DFT results

At the r2SCAN+rVV10 level, In2SiS4 (P2) shows a formation enthalpy of -0.64 eV atom⁻¹.
At the r2SCAN level, LaVCrB6 (Imm2) shows a formation enthalpy of -0.60 eV atom⁻¹.
According to r2SCAN, SrThNb2O8 (C2, #5) has a formation enthalpy of -3.38 eV atom⁻¹.
At the r2SCAN+rVV10 level, YbBr2 (Pnnm, #58) shows a formation enthalpy of -2.17 eV atom⁻¹.
According to r2SCAN+rVV10, SeOF2 (Pca21, #29) has a formation enthalpy of -1.45 eV atom⁻¹.
According to r2SCAN, Pt3AgGaGe (P-6m2, #187) has a formation enthalpy of -0.36 eV atom⁻¹.
According to r2SCAN, ZrMoSb (I4/mmm, #139) has a formation enthalpy of -0.46 eV atom⁻¹.
According to r2SCAN, ordered Ga0.5Al0.5 (P4/mmm, #123) has a formation enthalpy of 0.10 eV atom⁻¹.
At the r2SCAN level, LaPtP (P63/mmc) shows a formation enthalpy of -1.55 eV atom⁻¹.
At the r2SCAN+rVV10 level, ordered In0.5Ga0.5S (C2/c, #15) shows a formation enthalpy of -0.66 eV atom⁻¹.
At the r2SCAN+rVV10 level, Na2HfSe3 (R-3, #148) shows a formation enthalpy of -1.51 eV atom⁻¹.
According to r2SCAN+rVV10, TlYSe2 (R-3m, #166) has a formation enthalpy of -1.61 eV atom⁻¹.